Computed values

## β-Nb₂C, dilute-limit Te incorporation
r²SCAN results
ΔH_sol(Te): 4.27 eV
ΔH_sol(Te) at saturation: 5.13 eV
ΔV_rel(Te): 26.7 Å³